## tetragonal HgKRbS2 [P4/nmm]
DFT-r2SCAN results
magnetic moment per atom: 0.00 μB/atom

## triclinic Hg5O2I2 [P-1]
r²SCAN+D4 results
magnetic moment per atom: 0.00 μB/atom

## tetragonal lithium tetrafluoroborate (LiBF4) [I-42m]
DFT-r2SCAN results
magnetic moment per atom: 0.00 μB/atom

## TlLuO2 [R-3m]
r²SCANh results
magnetic moment per atom: 0.00 μB/atom

## Sr3LaCd4 [Im-3m]
DFT-r2SCAN results
magnetic moment per atom: 0.00 μB/atom

## tetragonal LiNaS [P4/nmm]
r²SCANh results
magnetic moment per atom: 0.00 μB/atom

## monoclinic WMnKBr6 [Cm]
r²SCAN+U+rVV10 results
magnetic moment per atom: 0.00 μB/atom

## triclinic Na2B3F11 [P1]
DFT-PBEsol results
magnetic moment per atom: 0.00 μB/atom

## tetragonal RuSiI [P4/nmm]
optB86b-vdW results
magnetic moment per atom: 0.00 μB/atom

## triclinic VLi2Te2O9 [P-1]
r²SCAN+U results
remark: the magnetic order is undecided
magnetic moment per atom: 0.07 μB/atom

## monoclinic TaSCl2 [C2/m]
rev-vdW-DF2 results
magnetic moment per atom: 0.00 μB/atom

## α-PbO2-type tin dioxide
DFT-r2SCAN results
magnetic moment per atom: 0.00 μB/atom